| crystal | space group | case | theory | V/N [Å3/atom] |
|---|---|---|---|---|
| H2CdF4 | C2/m, monoclinic | at 2.5 GPa | GGA-PBEsol | 10 |
| Mn5Fe | Cm, monoclinic | +1.6% (100) biaxial strain | MEAM (force field) | 12 |
| Ba2UCdO6 | Fm-3m, cubic | - | GGA-PBEsol | 16 |
| Hf4C3N | Cmmm | - | r²SCAN | 12 |
| C8H9N3O2Se2 | P-1, triclinic | - | BEEF-vdW | 12 |
| La3FeAl2O9 | Cmmm, orthorhombic | -0.8% strain applied along the [010] axis | r²SCAN | 11 |
| La2CoAuC | P4/mmm, tetragonal | - | r²SCAN | 21 |
| ordered HfNBr0.5I0.5 | Pmm2, orthorhombic | - | rev-vdW-DF2 | 22 |